First-principles data

Cu2AlGaS4 [I-4], neutral Cu vacancy (site 2 of 2), 32-atom cell, from the pure elements / r²SCAN / formation energy: 0.92 eV
Ga$_{3}$Mg [P6$_{3}$/mmc, no. 194], neutral H in an interstitial position (H$_{i}$), 24-atom supercell, Mg-rich conditions / BLYP (remark: doubtful: it includes the strain energy of another functional's geometry) / formation energy: 0.88 eV
InGa2Al3N6 [Cm], neutral N vacancy (site 2 of 6), 36-atom cell, from the pure elements / SevenNet-0 (machine-learned potential) / formation energy: 4.57 eV
ordered Si$_{0.5}$Ge$_{0.5}$ [Cm, no. 8], neutral Ge vacancy (VGe) (site 5 of 6), 36-atom supercell, Si-rich conditions / PBEsol / formation energy: 3.23 eV
zinc-blende GeC [F-43m], neutral Li interstitial, 54-atom cell, C-rich / LDA (remark: doubtful: it includes the strain energy of another functional's geometry) / formation energy: 1.25 eV
wurtzite ZnO [P63mc], neutral Zn vacancy, 36-atom cell, Zn-rich / PBE+D3 / formation energy: 6.03 eV
Ta2NbN3 [P-6], neutral Ta vacancy (6-fold site), 36-atom cell, from the pure elements / PET-OMat-S (machine-learned potential) / formation energy: 3.30 eV
ordered Sn$_{0.25}$Si$_{0.25}$Ge$_{0.5}$ [R3m, no. 160], neutral Sn vacancy (VSn), 28-atom host supercell, chemical potentials taken from the elemental phases / PET-OMAD-S (machine-learned potential) / formation energy: 1.65 eV
HfNa$_{3}$F$_{8}$ [Cmcm, no. 63], neutral F vacancy (VF) (next to 2 F and 4 Na), 24-atom host supercell, chemical potentials taken from the elemental phases / PBE / formation energy: -0.42 eV
CaMg2Bi2 [P-3m1], neutral Bi interstitial, 30-atom cell, from the pure elements / SevenNet-l3i5 (machine-learned potential) / formation energy: 1.78 eV
AlInCu$_{2}$O$_{4}$ [P$\bar{3}$m1, no. 164], neutral Al antisite on the In site (AlIn), 32-atom host supercell, chemical potentials taken from the elemental phases / PBE / formation energy: -4.01 eV
ordered In$_{0.75}$Ga$_{0.25}$P [P$\bar{4}$3m, no. 215], neutral H in an interstitial position (H$_{i}$), 32-atom host supercell, chemical potentials taken from the elemental phases / LDA (remark: doubtful: it includes the strain energy of another functional's geometry) / formation energy: 1.24 eV
ordered Ge$_{0.125}$Si$_{0.875}$ [Amm2, no. 38], neutral Si vacancy (VSi) (site 1 of 5), 32-atom supercell, Si-rich conditions / r²SCAN (remark: doubtful: it includes the strain energy of another functional's geometry) / formation energy: 3.80 eV
MoNbN$_{2}$ [P3m1, no. 156], neutral Mo vacancy (VMo) (site 2 of 2), 32-atom host supercell, chemical potentials taken from the elemental phases / MACE-MPA-0 (machine-learned potential) / formation energy: 0.96 eV
FeLiP [P4/nmm, no. 129], neutral P vacancy (VP), 24-atom host supercell, chemical potentials taken from the elemental phases / PBEsol / formation energy: 4.09 eV
SrPd2Ge2 [I4/mmm], neutral Ge vacancy, 25-atom cell, from the pure elements / LAK (remark: doubtful: it includes the strain energy of another functional's geometry) / formation energy: 1.20 eV
R8 Ge, neutral Ge vacancy (VGe) (site 1 of 2), 32-atom host supercell, chemical potentials taken from the elemental phases / r²SCAN (remark: doubtful: it includes the strain energy of another functional's geometry) / formation energy: 1.97 eV
AlGa$_{2}$ScN$_{4}$ [P$\bar{4}$2m, no. 111], neutral Sc antisite on the Al site (ScAl), 32-atom host supercell, chemical potentials taken from the elemental phases / PET-OMat-S (machine-learned potential) / formation energy: -0.34 eV
GeSi3 [C2/m], neutral Si interstitial, 32-atom cell, Ge-rich / PET-MAD-S 1.6 (machine-learned potential) / formation energy: 4.20 eV
K2NiF4-type MnSr$_{2}$O$_{4}$, neutral O vacancy (VO) (next to 1 Mn), 28-atom host supercell, chemical potentials taken from the elemental phases / PBEsol / formation energy: 4.07 eV
C5Si [P3m1], neutral C vacancy (site 2 of 5), under +0.75% of biaxial strain in the (0001) plane ({111} on the underlying cubic axes), 54-atom cell, Si-rich / PBEsol / formation energy: 0.58 eV
ordered Sn$_{0.25}$Si$_{0.75}$ [R3m, no. 160], neutral Sn vacancy (VSn), 28-atom supercell, Si-rich conditions / r²SCAN / formation energy: 3.53 eV
In3GaN4 [P63mc], neutral In-on-Ga antisite, 32-atom cell, from the pure elements / MACE-MPA-0 (machine-learned potential) / formation energy: 1.26 eV
AlGa$_{2}$As$_{2}$Sb [P1, no. 1], neutral Ga vacancy (VGa) (site 3 of 4), 24-atom host supercell, chemical potentials taken from the elemental phases / SevenNet-0 (machine-learned potential) / formation energy: 1.82 eV